DFT results

[r2SCAN+rVV10] clean Ru(0001), reaction Ru(chd)(CO)3 → C9H7O3Ru* + H* (by C-H scission; Ru(chd)(CO)3 = tricarbonyl(1,3-cyclohexadiene)ruthenium) at a full inhibitor layer of pyridine (bound by pyridine → pyridine*; 2.5 per nm²), 1.57 nm² surface unit cell (remark: not checked against measurements; no path to this product was searched; the inhibitors move aside, over an unknown barrier): reaction energy to the adsorbed products, relative to the separated reactants = -2.39 eV
[optB88-vdW//rev-vdW-DF2] elementary step CH3OH* + * → CH3* + OH* on Ni(111) (remark: not checked against measurements): energy of reaction with all species adsorbed separately = -0.60 eV
[ωB97M-V//r2SCAN+rVV10] a-Al2O3 with an OH site density of 7.2 sites/nm², reaction PhPO3H2 → PC6H6O3* + H* (PhPO3H2 = phenylphosphonic acid), 1.11 nm² surface unit cell (remark: not checked against measurements; one patch of a glass that a learned potential made; the slab has a lower form): reaction energy to the adsorbed products, relative to the separated reactants = -2.62 eV
[RPBE//rev-vdW-DF2] SiClI2(ads) → SiClI(ads) + I(ads) on CoSi(100) with mixed Co/Si termination (remark: not checked against measurements): energy of reaction with all species adsorbed separately = 0.03 eV